First-principles data

| Compound | System | Functional | Remark | Result |
|---|---|---|---|---|
| bare W(110) | reaction MoO2Cl2 → MoOCl2* + O* at a full inhibitor layer of pyridine (bound by pyridine → C5H4N* + ½ H2; 4.7 per nm²), less one molecule per cell,, 1.48 nm² cell | r2SCAN+rVV10 | the inhibitors move aside, over an unknown barrier | Bader charge of the reacting Mo atom at the transition state 1.03 e; Bader charge of the reacting O atom at the transition state -1.10 e |
| clean Mo(110) | reaction Ru(tmm)(CO)3 → C7H5O3Ru* + H* (by C-H scission; Ru(tmm)(CO)3 = tricarbonyl(trimethylenemethane)ruthenium) at a full inhibitor layer of butanal (bound by butanal → C4H7O* + ½ H2; 5.9 per nm²), less one molecule per cell,, 1.54 nm² surface unit cell | r2SCAN+rVV10 | an unconfirmed saddle; the inhibitors move aside, over an unknown barrier | Bader charge of the reacting Mo atom at the transition state 0.31 e; Bader charge of the reacting C atom at the transition state -0.47 e; Bader charge of the reacting H atom at the transition state -0.14 e |
| hydroxylated (101) surface of α-cristobalite SiO2, 4.9 OH nm⁻², all single silanols | reaction O-MoCl4* + GeH4 → O-MoHCl3* + GeH3Cl (ligand swap with a co-reactant; following O-H* + MoCl5 → O-MoCl4* + HCl; the grafted Mo is bonded to one O of the surface), surface cell area 1.63 nm² | r2SCAN+rVV10 | - | Bader charge of the reacting Mo atom at the transition state 2.15 e; Bader charge of the reacting Cl atom at the transition state -0.54 e; Bader charge of the reacting Ge atom at the transition state 1.47 e; Bader charge of the reacting H atom at the transition state -0.34 e |
| Mo(cht)(CO)2* on a-Si3N4 (4.3 NH2 and 4.3 NH per nm²), formed via Mo(cht)(CO)3 → Mo(cht)(CO)2* + CO | reaction Mo(cht)(CO)2* + H2 → Mo(cht)(CO)(H2)* + CO, 1.16 nm² surface unit cell | r2SCAN+rVV10 | one patch of a glass that a learned potential made; the slab has a lower form | Bader charge of the reacting Mo atom at the transition state 1.36 e; Bader charge of the reacting C atom at the transition state 1.00 e |